First-principles data

r2SCAN+rVV10 gives the reaction Si-C + HBr → Si-Br + H-C of one molecule with one Si-C bond in a-SiC:H with 42 at.% H (modeled as Si40C44H60) (at one 1.88 Å bond picked as typical, with the attacked Si bonded to 3 C and 1 Si, and the leaving C to 2 H and 2 Si at angles of 101°, 113° and 116° to the bond, at the transition state) (remark: the glass is a bond-switching model; other bonds change too; a higher saddle may lie on the way) a partial charge of the attacked silicon from Bader analysis of 1.93 e, a partial charge (Bader) on the leaving C of -1.35 e, an atoms-in-molecules (AIM) net charge of the molecule's bromine of -0.48 e and a Bader charge on the transferred H atom of 0.30 e.
r2SCAN+rVV10 predicts that the reaction Si-O + HCl → Si-Cl + H-O of one molecule with one Si-O bond in densified amorphous SiO2 (at one 1.62 Å bond picked as typical, with the attacked Si bonded to 4 O, and the leaving O to 2 Si at an angle of 139° to the bond, in the product) (remark: the glass is a bond-switching model; the attacked bond doesn't fully break) has a partial charge of the attacked silicon from Bader analysis of 3.23 e, a partial charge (Bader) on the leaving O of -1.56 e, an atoms-in-molecules (AIM) net charge of the molecule's chlorine of -0.76 e and a Bader charge on the transferred H atom of 0.70 e.
r2SCAN+rVV10 predicts that the reaction Si-C + HBr → Si-Br + H-C of one molecule with one Si-C bond in amorphous SiOCN with 11 at.% H (Si40O40N18C10H14 model) (at one 1.86 Å bond picked as typical, with the attacked Si bonded to 2 O, 1 N and 1 C, and the leaving C to 2 H and 2 Si at angles of 109°, 110° and 112° to the bond, with the molecule beside it, before it reacts) (remark: the glass is a bond-switching model) has a partial charge of the attacked silicon from Bader analysis of 3.12 e, a partial charge (Bader) on the leaving C of -1.47 e, an atoms-in-molecules (AIM) net charge of the molecule's bromine of -0.16 e and a Bader charge on the transferred H atom of 0.18 e.